At the GGA-PBEsol level, a (110)-cut slab of RhW (around 8 Å thick, {100} surface in the parent cubic setting) shows a work function of 4.74 eV.

At the vdW-DF level, the (11$\bar{2}$0) surface plane of Ni$_3$GeSi (P$\bar{6}$m2) (d$_{slab}$ = 9.5 Å) shows a work function of 4.70 eV.

According to r2SCAN+SOC, the (100) surface plane of TiZrAs (I4/mmm) (d$_{slab}$ = 3.7 Å) has a work function of 3.68 eV.

At the r²SCAN level, the (010) surface plane of Mo$_3$V$_2$Ta$_3$ (Immm) (d$_{slab}$ = 11.2 Å) shows a work function of 4.75 eV.

According to r²SCAN, the (10$\bar{1}$0) surface plane of Zr$_2$Si (P$\bar{6}$2m) (d$_{slab}$ = 12.7 Å) has a work function of 3.61 eV.

At the GGA-PBEsol level, the (100) surface of Hf2Zr2CN (Cmmm) (3.8 Å film) shows a work function of 3.73 eV.

At the vdW-DF2 level, a (11$\bar{2}$0)-cut slab of PtB (film thickness ~9 Å) shows a work function of 5.43 eV.

According to HSE, the (100) surface plane of PdCo$_2$Si$_2$ (P4/mbm) (d$_{slab}$ = 6.6 Å) (remark: doubtful) has a work function of 4.76 eV.